{"compound": "monoclinic HfO2", "space_group": "P21/c", "system": "C on O's site, charge +3, spin 1/2, on the O site with 3 Hf at a mean 2.08 Å, about C1 symmetry, nucleus: O with 4 Hf at 2.12 to 2.28 Å, 2.52 Å from the atom with the most spin", "method": "PBEsol on HSE06 geometries", "a_iso(¹⁷O) [MHz]": -11.2, "¹⁷O axial hyperfine parameter b with A∥ = a + 2b [MHz]": -3.39, "e²qQ/h for ¹⁷O [MHz]": -0.99, "spin-up minus spin-down electron count in the atom's Voronoi cell [electrons]": 0.027}
{"compound": "low quartz (silica)", "system": "Cu interstitial next to C on the Si site, charge 0, spin 1/2, about C2 symmetry, nucleus: O with 2 Si at 1.62 to 1.63 Å, 4.26 Å from the atom with the most spin, mean of 2 alike", "method": "hybrid DFT (HSE06)", "a_iso(¹⁷O) [MHz]": -1.42, "¹⁷O axial hyperfine parameter b with A∥ = a + 2b [MHz]": -0.96, "e²qQ/h for ¹⁷O [MHz]": -4.96, "EFG asymmetry (Vxx − Vyy)/Vzz": 0.32, "spin-up minus spin-down electron count in the atom's Voronoi cell [electrons]": 0.005, "net p-electron spin within the atom's projector augmented-wave sphere [electrons]": 0.004}
{"compound": "monoclinic zirconia", "space_group": "P21/c", "system": "H interstitial next to F on the O site, charge +1, spin 1/2, on the O site with 3 Zr at a mean 2.09 Å, about C1 symmetry, nucleus: O with 4 Zr at 2.11 to 2.31 Å, 2.11 Å from the atom with the most spin", "method": "DD-PBE0 on HSE06 geometries", "remark": "this charge is never the stable one", "a_iso(¹⁷O) [MHz]": 0.04, "¹⁷O axial hyperfine parameter b with A∥ = a + 2b [MHz]": -7.40, "e²qQ/h for ¹⁷O [MHz]": 0.43, "spin-up minus spin-down electron count in the atom's Voronoi cell [electrons]": 0.081}
{"compound": "wurtzite ZnO", "space_group": "P63mc", "system": "N on O's site, charge +2, spin 1/2, about Cs symmetry, nucleus: O with 4 Zn at 1.96 to 1.99 Å, 3.28 Å from the atom with the most spin, mean of 2 alike", "method": "hybrid DFT (HSE06)", "remark": "this charge is never the stable one", "a_iso(¹⁷O) [MHz]": -8.26, "¹⁷O axial hyperfine parameter b with A∥ = a + 2b [MHz]": -3.00, "e²qQ/h for ¹⁷O [MHz]": -0.68, "EFG asymmetry (Vxx − Vyy)/Vzz": 0.51, "spin-up minus spin-down electron count in the atom's Voronoi cell [electrons]": 0.017, "PAW-sphere s spin population of the atom [electrons]": 0.001}
{"compound": "alpha-alumina", "space_group": "R-3c", "system": "O self-interstitial next to C on the Al site, charge 0, spin 1/2, about C1 symmetry, nucleus: O with 4 Al at 1.82 to 2.08 Å, 2.23 Å from the atom with the most spin", "method": "r2SCAN on HSE06 geometries", "remark": "this charge is never the stable one; in a test radical the isotropic part was over 25% off the all-electron value", "a_iso(¹⁷O) [MHz]": -26.1, "¹⁷O axial hyperfine parameter b with A∥ = a + 2b [MHz]": -10.8}
{"compound": "α-quartz germanium dioxide", "system": "B on the Ge site, charge +1, spin 1, about C1 symmetry, nucleus: O with 2 Ge at 1.73 to 1.75 Å, 4.74 Å from the atom with the most spin", "method": "hybrid DFT (HSE06)", "remark": "a lower, rearranged state exists", "a_iso(¹⁷O) [MHz]": 0.53, "¹⁷O axial hyperfine parameter b with A∥ = a + 2b [MHz]": -3.07, "e²qQ/h for ¹⁷O [MHz]": -8.09, "EFG asymmetry (Vxx − Vyy)/Vzz": 0.53, "spin-up minus spin-down electron count in the atom's Voronoi cell [electrons]": 0.033, "net p-electron spin within the atom's projector augmented-wave sphere [electrons]": 0.030}
{"compound": "hexagonal lanthanum oxide", "system": "La vacancy, charge -2, spin 1/2, about Cs symmetry, nucleus: O with 1 O at 2.41 Å and 6 La at 2.73 to 2.87 Å, with the most spin", "method": "r2SCAN on HSE06 geometries", "remark": "this charge is never the stable one; the state is in doubt; in a test radical the isotropic part was over 25% off the all-electron value", "a_iso(¹⁷O) [MHz]": -86.5, "¹⁷O axial hyperfine parameter b with A∥ = a + 2b [MHz]": -93.1}
{"compound": "IGZO", "space_group": "P2/m", "system": "In vacancy, Ga and Zn ordered in rows, charge 0, spin 1/2, on the In site with 6 O at a mean 2.19 Å, about C1 symmetry, nucleus: O with 1 O at 1.31 Å, 1 Zn at 2.22 Å and 1 In at 2.39 Å, 1.31 Å from the atom with the most spin", "method": "DD-PBE0 on HSE06 geometries", "remark": "the state is in doubt", "a_iso(¹⁷O) [MHz]": -46.3, "¹⁷O axial hyperfine parameter b with A∥ = a + 2b [MHz]": -82.4, "spin-up minus spin-down electron count in the atom's Voronoi cell [electrons]": 0.469}